First-principles data

When the reaction Ru(C6H6)(tmm)* → Ru(tmm)* + C6H6* on Ru(0001) precovered with 7.5 CO per nm² (1.59 nm² cell, tmm: trimethylenemethane) is calculated with harmonic transition-state theory on RPBE//rev-vdW-DF2 (remark: DFT didn't follow the whole path; may be too fast, as any rise to the separated fragments isn't counted; the reactant is unbound in this method, so this means little), the base-10 logarithm of the forward reaction rate constant in s⁻¹ at 200 °C is 2.7, the base-10 logarithm of the forward reaction rate constant in s⁻¹ at 300 °C is 4.4 and the base-10 logarithm of the forward reaction rate constant in s⁻¹ at 400 °C is 5.7. When interstitial H in amorphous In2O3 (in cells of 150 atoms) (charge -1, with H bonded to In at 1.85 Å, In at 1.94 Å, and 2.51 Å from the nearest O) is calculated with DFT-r2SCAN (remark: a learned potential made the glass; this method's wavenumbers just missed their lab check), the highest harmonic vibrational frequency of H is 1454 cm^-1 and the Bader charge of H is -0.42 e. When the gas-phase oxidative addition PtCl2(CO) + SiHCl3 → PtH(SiCl3)Cl2(CO) is calculated with CCSD(T)//ωB97X-D3(BJ) (remark: the same calculation in ωB97M-V missed its lab check on activation energies; its basis overbinds saddles with such heavy atoms, so the barrier is probably too low), the singlet TS enthalpy relative to isolated reactants (T = 298 K) is -34.1 kJ/mol. We ran RPBE//r²SCAN+rVV10 on the etch step (*Ge)SiCl3 + Cl(g) → *Ge• + SiCl4(g) (Cl• breaking the last Si-Ge back bond, from the Si side; once the site has reacted with 2 Cl2) on Si0.5Ge0.5(100) 2×1 with a single Cl bonded to each dimer atom (at a site where one Si atom starts bonded to Cl at 2.07, Cl at 2.07, Cl at 2.09, Cl at 2.68, Ge at 2.55 Å, 1.22 nm² cell) (remark: not checked against measurements; includes the strain of a crowded layer; one random arrangement of the alloy; without the halogen atom's spin-orbit coupling) and found that its binding energy of the reactant on the surface before reaction (negative if bound) is -0.19 eV. We ran ωB97M-V/SMD//B3LYP-D4 on the first transition state in the aqueous oxidation of the In-P bond of In(OH)2(H2O)-PH2 (a cluster model of InP) by H2O2 (6 further explicit waters, etchant at 1 mol/L, multistep oxidation; at this point: In-O forms and 2 H transfers) and found that its Wiberg bond index of the In–P bond to the leaving group is 0.85, its IAO charge on the central In atom is 1.32 e, its q_IAO(leaving P) is -0.32 e and its Wiberg bond index (WBI) for the incipient In–O bond is 0.16. When a single Au adatom on the Mo(100) surface is calculated with DFT-PBEsol (remark: the same calculation in r2SCAN+rVV10 missed its lab check on barriers; probably depends on the cell's size), the exchange diffusion barrier with a surface atom is 0.960 eV. When the TS of the protolysis GeH4(g) + CH3CH2OH(g) → GeH3OCH2CH3(g) + H2(g) (singlet path) is calculated with ωB97X-D3(BJ), the d(Ge–H) of the breaking bond is 1.94 Å, the Mayer bond order of the breaking Ge–H bond is 0.48, the d(H–O) of the breaking bond is 1.14 Å, the Mayer bond order of the breaking H–O bond is 0.51, the distance between the Ge and O atoms of the bond being made is 2.00 Å and the Ge–O Mayer bond order (forming bond) is 0.52. We ran ωB97X-D3(BJ) on the TS of the protolysis WOCl4(g) + HBr(g) → WOBrCl3(g) + HCl(g) (singlet path) and found that its imag. freq. (abs. value) is 340 cm^-1 and its total Hirshfeld charge of the reactant 1 fragment is 0.09 e. We ran transition-state theory on RPBE//r²SCAN+rVV10 on the ligand transfer F* + SiCl3(CH3) → Cl* + SiFCl2(CH3), which hands Cl to a top Zn atom (originally bonded to 5 F) on ZnF2(110) (1.65 nm² cell) (remark: r2SCAN+rVV10 missed its lab check on barriers) and found that its lg(r/s⁻¹) per free surface site at 150 °C, starting from the gas at a pressure of 1 Torr is -12.5, its lg(r/s⁻¹) per free surface site at 250 °C, starting from the gas at a pressure of 1 Torr is -10.0 and its lg(r/s⁻¹) per free surface site at 350 °C, starting from the gas at a pressure of 1 Torr is -8.3. We ran HISS on oxygen vacancy with incorporated sulfur near the interface between amorphous SiO2 and the amorphous InGaZnO4 beneath it (3.3 Å into the amorphous InGaZnO4 from interface 1) (remark: one site in one model; a metastable level in HSE06; the same calculation in HSE06 missed its lab check) and found that its thermodynamic charge-state transition energy (+1/0) measured from the valence band top of amorphous InGaZnO4 is 1.51 eV. We ran DFT-r2SCAN on defect complex of C_O and H near the interface of amorphous Al2O3 on amorphous InGaZnO4 (0.1 Å into the amorphous InGaZnO4 from interface 2) (remark: one site in one model; its depth differs with its charge; not checked against measurements) and found that its detachment energy of hydrogen as a free atom, with the charge state staying at 0 is 2.98 eV and its detachment energy of hydrogen as a free atom, with the charge state staying at -1 is 4.05 eV. When cubic In2O3 (space group Ia-3) in which Se replaces 1.04% of the O atoms (4.8×10²⁰ cm⁻³) (periodic array of neutral dopants, at the undoped r2SCAN lattice) is calculated with DFT-r2SCAN (remark: not checked against measurements), the mean stress-free linear lattice strain is 0.290 %, the linear lattice dilation per unit dopant density is 6.07 Å^3 and the calculated change in E_g due only to the lattice strain from the dopants is -0.049 eV. We ran DFT-r2SCAN on an unsupported Ø 1.32 nm nanowire with [001] axial orientation, made of zirconium disilicide in Cmcm (30 atoms per repeat, as Zr10Si20, 300 K, current along the wire, by projection on atomic spheres) and found that its ballistic conductance projected onto the under-coordinated atoms, normalised to the total is 79.0 %. When ReCoB in Pnma is calculated with DFT-HSE06 (remark: not checked against measurements; the lattice has imaginary phonons at 295 K in one or more functionals; this method has a lower state, which isn't used), the G/A (ballistic) across (111) is 0.570 ×10¹⁵ S/m² and the ballistic conductance per area, mean over all planes is 0.497 ×10¹⁵ S/m². We ran r²SCAN+rVV10 on a free-standing (011) film of 8 cation layers cut from polar orthorhombic (Pca21) HfO2 (polar axis c, 1×2 cell, with 3 × (OH⁻ added on the positive face and H⁺ added on the negative face) per 74 Å² cell) (remark: not checked against measurements; it may have no barrier to the lower form; sensitive to the arrangement of H; only metastable; the k-mesh can miss a band edge) and found that its ionisation energy at the polarisation's negative face is 6.52 eV, its electron affinity χ of the positively poled surface is 2.34 eV, its electron affinity of the negative polar surface is 2.17 eV and its calculated band-gap energy (counting any surface states) is 4.34 eV. We ran HSE06 on r²SCAN geometries on an In atom (bonded to 5 O; 3.81 Å from the defect) at an O vacancy with one H 4.2 Å away (charge -1; as H on metal; the missing O was bonded to 1 Ga and 3 Zn; the metals nearest to the vacant site are Zn at 1.4 Å, Zn at 1.4 Å, Zn at 1.6 Å, Zn at 3.4 Å and Zn at 3.4 Å) in amorphous multicomponent oxide with In, Ga and Zn cations in a mole ratio of 1:3:6 (remark: such values missed their lab check, which had only other elements; a learned potential made the glass; metals trap two of the electrons, and in HSE06 such forms are almost never as stable as charge +1) and found that its quadrupole coupling constant C_Q of ¹¹⁵In is 227 MHz. When the B-Si pair (B_C–Si_C) in carbon in Fd-3m (charge 0, spin 1/2, about C3v symmetry, nucleus: C with 4 C at 1.53 to 1.54 Å, 3.71 Å from the atom with the most spin, mean of 3 alike) is calculated with DFT-HSE06, the smallest-magnitude principal value of the ¹³C hyperfine tensor is 6.30 MHz, the middle principal component of the carbon-13 HFC tensor (ordered by magnitude) is 6.42 MHz, the principal ¹³C hyperfine coupling constant of largest magnitude is 12.0 MHz and the core-polarization contribution to the ¹³C isotropic hyperfine coupling constant is -1.53 MHz. We ran HSE06-D3(BJ) on r²SCAN+rVV10 geometries on a bilayer of GaSe-type GaInS2 (S-Ga-In-S from the bottom) on SnS2 in AbC AccA stacking (sites lettered from the bottom, anions in capitals, strained to a common lattice) (remark: not checked against measurements) and found that its potential step (top vacuum minus bottom vacuum) is -429.1 mV. When gaseous SO2H2 (name: dihydridodioxosulfur) is calculated with binary-encounter-Bethe (BEB) theory on G0W0 levels//ωB97X-D3(BJ) (remark: this method missed its lab check), the maximum total EI cross section is 6.59 Å². We ran ωB97M-V/SMD//B3LYP-D4 on the aqueous cleavage of the Ge-Ge bond of Ge(OGeH3)3-GeH3 (a cluster model of germanium under its native oxide) by HF (3 further explicit waters, etchant at 1 mol/L, associative path) (remark: this method missed its lab check) and found that its electronic energy ΔE of the prereaction complex referenced to the free reactants is -38.9 kJ/mol, its electronic energy of the first transition state (Ge–F bond formation with 2 hydrogen transfers) with respect to the isolated reactants is -8.9 kJ/mol, its electronic energy change from the separated reactants to the first intermediate (adduct) is -20.0 kJ/mol, its TS2 electronic energy referenced to the free reactants (Ge-Ge bond-breaking step) is 96.1 kJ/mol, its electronic energy of the post-cleavage intermediate Int2 (new ligand on the central atom) relative to the separated-reactant asymptote is 83.0 kJ/mol and its relative electronic energy of TS3 (transfer of 2 H, separated reactants = 0) is 90.9 kJ/mol. We ran r²SCAN+rVV10//rev-vdW-DF2 on AlH(1,1,1,5,5,5-hexafluoro-2,4-pentanedionate) on the Cu(111) surface (hfac: hexafluoroacetylacetonate) (remark: the same calculation in rev-vdW-DF2 missed its lab check) and found that its reaction energy of formation from solid aluminum and the gases H2O, CH4, HF and H2 is 7.76 eV. When Ti-doped Pbcn HfO2 (12.5 cat.% Ti) (clamped to the polar phase's (001) plane at 0% biaxial strain, in its own lowest orientation, one quasi-random Hf28Ti4O64 cell) is calculated with r²SCAN+rVV10, the mean Bader net atomic charge on titanium is 2.38 e, the mean Bader net atomic charge on hafnium is 2.74 e and the mean Bader net atomic charge on oxygen is -1.35 e. We ran LAK on r²SCAN geometries on a Ga atom (bonded to 4 O; 3.47 Å from the defect) at an O vacancy holding one H (charge +1; as H on metal; the missing O was bonded to 3 Ga; nearest metals Ga at 1.6 Å, Ga at 2.2 Å, Ga at 2.7 Å, Zn at 3.2 Å and Ga at 3.5 Å) in amorphous Ga-Zn oxide (Ga:Zn = 2:1) (remark: such values missed their lab check; a learned potential made the glass) and found that its ⁷¹Ga quadrupole coupling constant (C_Q) is 29.7 MHz. We ran PBEsol on r²SCAN+rVV10 geometries on (001)-oriented polar orthorhombic HfO2 (space group Pca2_1) between short-circuited (111)-oriented palladium electrodes (8 cation planes thick, fcc Pd strained to fit the film, abrupt single-domain model, polarization counted from cubic fluorite) (remark: not checked against measurements; the electrode is strained by up to 5.3%; an electrode reconstructed) and found that its E_z in the film (+z along the out-of-plane polarization) is 4.1 MV/cm. We ran DFT-HSE06 on interstitial F near the Si4O5N2/Si(001) interface (0.6 Å into the amorphous Si4O5N2 from interface 2, bonded to 1 Si at charge +1, bonded to 1 Si at charge -1) (remark: one site in one model; includes a wider rearrangement of the stack; its rebonding leaves an atom further out short of a bond; the defect moves or rebonds away from this site; this method missed its lab check) and found that its (0/-1) charge transition level above the Si VBM is 1.13 eV, its energy from the 0/-1 defect level up to the conduction band minimum of silicon is 0.00 eV, its thermodynamic charge-state transition energy (0/-1) measured from the valence band top of amorphous Si4O5N2 is 3.36 eV and its thermodynamic transition level (0/-1), energy below the conduction band minimum of amorphous Si4O5N2 is 2.64 eV. We ran DFT-HSE06 on interstitial H in non-crystalline In-Si oxide of metal ratio In:Si = 14:1 (152-atom sample no. 1, Fermi level at the conduction band minimum, against ½H2) (remark: a learned potential made the glass; not checked against measurements) and found that its defect formation energy at the lowest-energy site, q = +1 is -1.44 eV, its energy of formation at the most favourable site (charge -1, only the hydride included at -1) is 0.99 eV and its formation energy of the charge -1 defect at its most stable site as an OH group with two electrons trapped alongside is 1.24 eV. We ran RPBE on r²SCAN geometries on an additional zinc atom in the amorphous Ta75Si25 matrix (relaxed from the largest voids, mean over sites) (remark: the same calculation in r2SCAN missed its lab check; a learned potential made the glass; some hops don't start from their lowest state; single hops understate the barrier to diffusion) and found that its energy barrier of the most facile single hop is 0.67 eV and its saddle-point energy of the lowest-barrier hop relative to bulk Zn is 1.95 eV. When a Zr atom (bonded to 6 O at 2.07 to 2.61 Å; 2.2 Å from the defect's centre; 1.6 Å into the amorphous ZrO2 from the interface) at an O vacancy (charge +1; spin moment 1 μB; 1.8 Å into the amorphous ZrO2 from the interface) in a stack of amorphous ZrO2 on amorphous Al2O3 is calculated with HSE06 ΔSCF (remark: atoms' shifts narrowly missed their lab check; one small model of the interface; the mean of any spin-split line), the ΔBE(Zr 3d) vs. the interior mean of defect-free amorphous ZrO2 is -1.04 eV. We ran PBEsol ΔSCF on r²SCAN+rVV10 geometries on an O atom (in O2; bonded to O, and to Si of the surface) of reacted O2 (split into O (on N) and O (on Si)) on amorphous Si3N4 slab with 4.3 F/nm² and 4.3 NH/nm² on its surface (coverage 0.86 per nm²) (remark: not checked against measurements; one small patch, and a learned potential made the glass; the surface is metastable, as it has a lower form; other products may be lower; less sure, as electrons probably drifted into a level that the hole pulls down) and found that its O 1s CLS relative to O coordinated to 2 H in an isolated H2O molecule is -3.62 eV. When H transfer to the surface (Si3H8* → SiH3SiH2SiH2* + H*) on the Si-terminated Mo3Si(110) slab with a preadsorbed Br layer of 7.4 atoms nm⁻² (1.35 nm² cell) is calculated with optB88-vdW//rev-vdW-DF2 (remark: the same calculation in rev-vdW-DF2 missed its lab check on clean surfaces' barriers; the layer rearranges into a higher form than its reference, and a lower one may exist; only an estimate, as no saddle converged; it binds differently on the clean surface), the E_TS(covered) − E_TS(clean), both relative to the gas phase is 2.61 eV. We ran DFT-HSE06 on the Ga-N pair (Ga_As–N_As) in zinc-blende gallium arsenide (charge 0, spin 1, about Cs symmetry, nucleus: Ga with 3 As at 2.46 to 2.47 Å and 1 Ga at 2.48 Å, 2.48 Å from the atom with the most spin) (remark: the ground state is unsure; the isotropic part lacks core polarization) and found that its principal value of A(⁶⁹Ga) closest to zero is 77.3 MHz, its intermediate-magnitude principal value of the ⁶⁹Ga hyperfine tensor is 79.2 MHz and its principal value of A(⁶⁹Ga) with the greatest magnitude is 113 MHz. When Si3Ge (P-4m2) with C on 1.04% of the Si sites (3.8×10²⁰ cm⁻³) (ordered alloy, periodic array of neutral dopants, site beside 4 Si, at the undoped r2SCAN lattice, site symmetry -42m) is calculated with DFT-r2SCAN (remark: not checked against measurements; another form is close in energy, and other methods may prefer it), the average C nearest-neighbor distance is 2.032 Å, the C displacement from the substitutional site is 0.00 Å, the average first-nearest-neighbor (1NN) distance at the host site prior to substitution is 2.362 Å, the mean stress-free linear lattice strain is -0.308 %, the Δc/c upon cell relaxation is -0.296 % and the stress-free strain perpendicular to c is -0.313 %.